First-principles data

compound; case; method; remark; result
the aqueous cleavage of the Si-P bond of Si(OH)3-PH2 (a cluster model of phosphorus-doped silicon) by HF2⁻; 3 further explicit waters, etchant at 1 mol/L, associative path; ωB97M-V/SMD//B3LYP-D4; "this method missed its lab check; the change with temperature is unreliable"; "Gibbs energy barrier at 80 °C (largest rise from the reactants or any minimum reached first) 55.8 kJ/mol; log10 of the Eyring rate per bond in s⁻¹ (80 °C, 1 mol/L of etchant) 4.6"
In-N bond breaking by F⁻(aq) in InN modeled as an In(NH₂)₂(NH₃)-NHIn(NH₂)₂(NH₃) cluster; 3 further explicit waters, etchant at 1 mol/L, a path on which the metal first binds the new group; ωB97M-V/SMD//B3LYP-D4; "this method missed its lab check; the change with temperature is unreliable; the metal has fewer neighbors than in many solids, so may react far more easily than its film; the metal may hold too few waters; ωB97M-V's barriers on metals are below measured ones; forms with a further bridge, which can be much lower, were left out"; "Gibbs energy barrier at 80 °C (largest rise from the reactants or any minimum reached first) 42.7 kJ/mol; log10 of the Eyring rate per bond in s⁻¹ (80 °C, 1 mol/L of etchant) 6.5"
F⁻-induced scission of the Sn–O bond of Sn(OH)₃-OSi(OH)₃ (a model cluster for Sn silicate) in water; 3 further explicit waters, etchant at 1 mol/L, a path on which the metal first binds the new group; ωB97M-V/SMD//B3LYP-D4; "this method missed its lab check; the change with temperature is unreliable; the metal has fewer neighbors than in many solids, so may react far more easily than its film; the metal may hold too few waters; ωB97M-V's barriers on metals are below measured ones; forms with a further bridge, which can be much lower, were left out"; "Gibbs energy barrier at 80 °C (largest rise from the reactants or any minimum reached first) 43.6 kJ/mol; log10 of the Eyring rate per bond in s⁻¹ (80 °C, 1 mol/L of etchant) 6.4"
F⁻-induced rupture of the Si–Si bond in the model silicon cluster Si(SiH₃)₂F-SiH₃ in water with NH₄⁺ present; 3 further explicit waters, etchant at 1 mol/L, its parts already together, associative path; ωB97M-V/SMD//B3LYP-D4; "this method missed its lab check; the change with temperature is unreliable; B3LYP-D4 and ωB97M-V disagree, so the saddle may be misplaced"; "Gibbs energy barrier at 80 °C (largest rise from the reactants or any minimum reached first) 85.1 kJ/mol; log10 of the Eyring rate per bond in s⁻¹ (80 °C, 1 mol/L of preassociated etchant) 0.3"
Zn–Te oxidation by H₂O₂(aq) in ZnTe modeled as the Zn(OH)(H₂O)₂-TeH cluster; 3 further explicit waters, etchant at 1 mol/L, multistep oxidation; ωB97M-V/SMD//B3LYP-D4; "this method missed its lab check; the change with temperature is unreliable; probably too high, as this functional overestimates saddles with a long O-O bond; the metal has fewer neighbors than in many solids, so may react far more easily than its film; the metal may hold too few waters; ωB97M-V's barriers on metals are below measured ones"; "Gibbs energy barrier at 80 °C (largest rise from the reactants or any minimum reached first) 107.3 kJ/mol; log10 of the Eyring rate per bond in s⁻¹ (80 °C, 1 mol/L of etchant) -3.0"
aqueous cleavage of the Hf-O bond of Hf(OH)3-OY(OH)2(H2O) (a cluster model of doped or mixed HfO2) by acid hydrolysis with H3O⁺; 3 further explicit waters, etchant at 1 mol/L, hydrolysis; ωB97M-V/SMD//B3LYP-D4; "this method missed its lab check; the change with temperature is unreliable; the metal has fewer neighbors than in many solids, so may react far more easily than its film; the metal may hold too few waters; ωB97M-V's barriers on metals are below measured ones; forms with a further bridge, which can be much lower, were left out"; "Gibbs energy barrier at 80 °C (largest rise from the reactants or any minimum reached first) 53.1 kJ/mol; log10 of the Eyring rate per bond in s⁻¹ (80 °C, 1 mol/L of etchant) 5.0; Gibbs energy barrier at 160 °C (largest rise from the reactants or any minimum reached first) 53.3 kJ/mol; log10 of the Eyring rate per bond in s⁻¹ (160 °C, 1 mol/L of etchant) 6.5"
the aqueous cleavage of the Si-N bond of SiF3-NHSiH3 (a cluster model of silicon nitride) by OH⁻; 6 further explicit waters, etchant at 1 mol/L, associative path; ωB97M-V/SMD//B3LYP-D4; "this method missed its lab check; the change with temperature is unreliable; ωB97M-V's Si-N barriers are far below those from measured etch rates"; "Gibbs energy barrier at 80 °C (largest rise from the reactants or any minimum reached first) 63.6 kJ/mol; log10 of the Eyring rate per bond in s⁻¹ (80 °C, 1 mol/L of etchant) 3.5"
aqueous SiH(GeH₃)(SiH₃)-GeH₃ + OH⁻ reaction (Si–Ge cleavage, SiGe cluster model); 3 further explicit waters, etchant at 1 mol/L, associative path; ωB97M-V/SMD//B3LYP-D4; "this method missed its lab check; the change with temperature is unreliable; ωB97M-V's barriers for Ge and SiGe are far above those from measured etch rates"; "Gibbs energy barrier at 80 °C (largest rise from the reactants or any minimum reached first) 62.5 kJ/mol; log10 of the Eyring rate per bond in s⁻¹ (80 °C, 1 mol/L of etchant) 3.6"
the aqueous cleavage of the Sn-O bond of Sn(OH)3-OSn(OH)3 (a cluster model of SnO2) by acid hydrolysis with H3O⁺; 4 further explicit waters, etchant at 1 mol/L, hydrolysis; ωB97M-V/SMD//B3LYP-D4; "this method missed its lab check; the change with temperature is unreliable; the metal has fewer neighbors than in many solids, so may react far more easily than its film; the metal may hold too few waters; ωB97M-V's barriers on metals are below measured ones; forms with a further bridge, which can be much lower, were left out"; "Gibbs energy barrier at 80 °C (largest rise from the reactants or any minimum reached first) 51.5 kJ/mol; log10 of the Eyring rate per bond in s⁻¹ (80 °C, 1 mol/L of etchant) 5.2; Gibbs energy barrier at 160 °C (largest rise from the reactants or any minimum reached first) 52.4 kJ/mol; log10 of the Eyring rate per bond in s⁻¹ (160 °C, 1 mol/L of etchant) 6.6"
wet-etch reaction in which aqueous NH₂O⁻ breaks the Ge-Ge bond of germanium modeled as a GeH₂(OH)-GeH₃ cluster; 3 further explicit waters, etchant at 1 mol/L, associative path; ωB97M-V/SMD//B3LYP-D4; "this method missed its lab check; the change with temperature is unreliable; ωB97M-V's barriers for Ge and SiGe are far above those from measured etch rates"; "Gibbs energy barrier at 80 °C (largest rise from the reactants or any minimum reached first) 85.3 kJ/mol; log10 of the Eyring rate per bond in s⁻¹ (80 °C, 1 mol/L of etchant) 0.2"
H₃PO₄-mediated hydrolytic cleavage of the Si–Si bond of the silicon model cluster SiF₃-SiH₃ in water; 3 further explicit waters, etchant at 1 mol/L, associative path; ωB97M-V/SMD//B3LYP-D4; "this method missed its lab check; the change with temperature is unreliable"; "Gibbs energy barrier at 80 °C (largest rise from the reactants or any minimum reached first) 129.9 kJ/mol; log10 of the Eyring rate per bond in s⁻¹ (80 °C, 1 mol/L of etchant) -6.3; Gibbs energy barrier at 160 °C (largest rise from the reactants or any minimum reached first) 146.5 kJ/mol; log10 of the Eyring rate per bond in s⁻¹ (160 °C, 1 mol/L of etchant) -4.7"
aqueous Ge-O scission with H₃PO₄ as the etching species (Ge(OH)₃-OSiH₃ cluster for SiGe oxide); 6 further explicit waters, etchant at 1 mol/L, associative path; ωB97M-V/SMD//B3LYP-D4; "this method missed its lab check; the change with temperature is unreliable"; "Gibbs energy barrier at 80 °C (largest rise from the reactants or any minimum reached first) 64.0 kJ/mol; log10 of the Eyring rate per bond in s⁻¹ (80 °C, 1 mol/L of etchant) 3.4; Gibbs energy barrier at 160 °C (largest rise from the reactants or any minimum reached first) 83.0 kJ/mol; log10 of the Eyring rate per bond in s⁻¹ (160 °C, 1 mol/L of etchant) 2.9"
the aqueous cleavage of the Hf-O bond of Hf(OH)3-OTi(OH)3 (a cluster model of doped or mixed HfO2) by HCl; 3 further explicit waters, etchant at 1 mol/L, its parts already together, a path on which the metal first binds the new group; ωB97M-V/SMD//B3LYP-D4; "this method missed its lab check; the change with temperature is unreliable; the metal has fewer neighbors than in many solids, so may react far more easily than its film; the metal may hold too few waters; ωB97M-V's barriers on metals are below measured ones; forms with a further bridge, which can be much lower, were left out"; "Gibbs energy barrier at 80 °C (largest rise from the reactants or any minimum reached first) 67.2 kJ/mol; log10 of the Eyring rate per bond in s⁻¹ (80 °C, 1 mol/L of preassociated etchant) 2.9"
aqueous Al-Sb scission with HF as the etching species (AlCl₂(H₂O)-SbH₂ cluster for AlSb); 3 further explicit waters, etchant at 1 mol/L, a path on which the metal first binds the new group; ωB97M-V/SMD//B3LYP-D4; "this method missed its lab check; the change with temperature is unreliable; the metal has fewer neighbors than in many solids, so may react far more easily than its film; the metal may hold too few waters; ωB97M-V's barriers on metals are below measured ones"; "Gibbs energy barrier at 80 °C (largest rise from the reactants or any minimum reached first) 40.3 kJ/mol; log10 of the Eyring rate per bond in s⁻¹ (80 °C, 1 mol/L of etchant) 6.9"
aqueous In-N scission with H₃PO₄ as the etching species (In(OH)F(H₂O)-NHIn(OH)₂(H₂O) cluster for InN); 3 further explicit waters, etchant at 1 mol/L, a path on which the metal first binds the new group; ωB97M-V/SMD//B3LYP-D4; "this method missed its lab check; the change with temperature is unreliable; the metal has fewer neighbors than in many solids, so may react far more easily than its film; the metal may hold too few waters; ωB97M-V's barriers on metals are below measured ones; forms with a further bridge, which can be much lower, were left out"; "Gibbs energy barrier at 80 °C (largest rise from the reactants or any minimum reached first, even off the path) 78.3 kJ/mol; log10 of the Eyring rate per bond in s⁻¹ (80 °C, 1 mol/L of etchant) 1.3; Gibbs energy barrier at 160 °C (largest rise from the reactants or any minimum reached first, even off the path) 80.7 kJ/mol; log10 of the Eyring rate per bond in s⁻¹ (160 °C, 1 mol/L of etchant) 3.2"
aqueous cleavage of the Si-Ge bond of Si(OH)2-Ge on an edge of a ten-atom cage cut from silicon and capped with H, as on a (100) face, with Si elsewhere (a cluster model of SiGe) by F⁻; 3 further explicit waters, etchant at 1 mol/L, associative path; ωB97M-V/SMD//B3LYP-D4; "this method missed its lab check; the change with temperature is unreliable; ωB97M-V's barriers for Ge and SiGe are far above those from measured etch rates"; "Gibbs energy barrier at 80 °C (largest rise from the reactants or any minimum reached first) 45.9 kJ/mol; log10 of the Eyring rate per bond in s⁻¹ (80 °C, 1 mol/L of etchant) 6.1"
the aqueous cleavage of the Si-O bond of Si(CH3)(OH)2-OH (a cluster model of a low-k organosilicate) by acid hydrolysis with H3O⁺; 3 further explicit waters, etchant at 1 mol/L, associative path; ωB97M-V/SMD//B3LYP-D4; "this method missed its lab check; the change with temperature is unreliable; probably too high, as the hydronium must stay beside the bond"; "Gibbs energy barrier at 80 °C (largest rise from the reactants or any minimum reached first) 87.7 kJ/mol; log10 of the Eyring rate per bond in s⁻¹ (80 °C, 1 mol/L of etchant) -0.1; Gibbs energy barrier at 160 °C (largest rise from the reactants or any minimum reached first) 103.7 kJ/mol; log10 of the Eyring rate per bond in s⁻¹ (160 °C, 1 mol/L of etchant) 0.5"
Si–N bond cleavage by aqueous OH⁻ in the silicon nitride cluster model SiF₃-N(SiH₃)₂; 6 further explicit waters, etchant at 1 mol/L, associative path; ωB97M-V/SMD//B3LYP-D4; "this method missed its lab check; the change with temperature is unreliable; ωB97M-V's Si-N barriers are far below those from measured etch rates"; "Gibbs energy barrier at 80 °C (largest rise from the reactants or any minimum reached first) 83.0 kJ/mol; log10 of the Eyring rate per bond in s⁻¹ (80 °C, 1 mol/L of etchant) 0.6"
the aqueous cleavage of the Ga-O bond of Ga(OH)2(H2O)-OSn(OH)3 (a cluster model of an oxide of In, Ga, Zn or Sn, such as IGZO or ITO) by oxalic acid; 3 further explicit waters, etchant at 1 mol/L, a path on which the metal first binds the new group; ωB97M-V/SMD//B3LYP-D4; "this method missed its lab check; the change with temperature is unreliable; the metal has fewer neighbors than in many solids, so may react far more easily than its film; the metal may hold too few waters; ωB97M-V's barriers on metals are below measured ones; forms with a further bridge, which can be much lower, were left out"; "Gibbs energy barrier at 80 °C (largest rise from the reactants or any minimum reached first) 49.7 kJ/mol; log10 of the Eyring rate per bond in s⁻¹ (80 °C, 1 mol/L of etchant) 5.5"
rupture of the Si–O linkage of Si(OSiH₃)(OH)F-OSiH₃ (a molecular model of SiO₂) in water on attack by HO₂⁻ (whose O–O linkage stays intact); 3 further explicit waters, etchant at 1 mol/L, associative path; ωB97M-V/SMD//B3LYP-D4; "this method missed its lab check; the change with temperature is unreliable"; "Gibbs energy barrier at 80 °C (largest rise from the reactants or any minimum reached first) 69.7 kJ/mol; log10 of the Eyring rate per bond in s⁻¹ (80 °C, 1 mol/L of etchant) 2.6"
aqueous cleavage of the Si-O bond of Si(OH)2F-OH by HF2⁻ with NH4⁺; 3 further explicit waters, etchant at 1 mol/L, its parts already together, associative path; ωB97M-V/SMD//B3LYP-D4; "this method missed its lab check; the change with temperature is unreliable"; "Gibbs energy barrier at 80 °C (largest rise from the reactants or any minimum reached first) 39.9 kJ/mol; log10 of the Eyring rate per bond in s⁻¹ (80 °C, 1 mol/L of preassociated etchant) 7.0"
oxidation in aqueous solution of the Si-Si bond in SiF₂-Si on an edge of a ten-silicon-atom cage capped with H, mimicking a (100) face, by H₂O₂ together with NH₃; 3 further explicit waters, etchant at 1 mol/L, its parts already together, multistep oxidation; ωB97M-V/SMD//B3LYP-D4; "this method missed its lab check; the change with temperature is unreliable"; "Gibbs energy barrier at 80 °C (largest rise from the reactants or any minimum reached first) 41.9 kJ/mol; log10 of the Eyring rate per bond in s⁻¹ (80 °C, 1 mol/L of preassociated etchant) 6.7"
Si–N scission by HF₂⁻(aq) at SiF₂-NH in cyclo-SiF₂NH(SiH₂NH)₃ (Si3N4 cluster model); 3 further explicit waters, etchant at 1 mol/L, associative path; ωB97M-V/SMD//B3LYP-D4; "this method missed its lab check; the change with temperature is unreliable; ωB97M-V's Si-N barriers are far below those from measured etch rates"; "Gibbs energy barrier at 80 °C (largest rise from the reactants or any minimum reached first) 38.4 kJ/mol; log10 of the Eyring rate per bond in s⁻¹ (80 °C, 1 mol/L of etchant) 7.2"
oxidative attack of aqueous HO₂⁻ on the Ge–Si bond of the GeH₂F–SiH₃ cluster model of SiGe; 3 further explicit waters, etchant at 1 mol/L, multistep oxidation; ωB97M-V/SMD//B3LYP-D4; "this method missed its lab check; the change with temperature is unreliable; counts from a minimum that may not be reached; ωB97M-V's barriers for Ge and SiGe are far above those from measured etch rates"; "Gibbs energy barrier at 80 °C (largest rise from the reactants or any minimum reached first, even off the path) 38.5 kJ/mol; log10 of the Eyring rate per bond in s⁻¹ (80 °C, 1 mol/L of etchant) 7.2"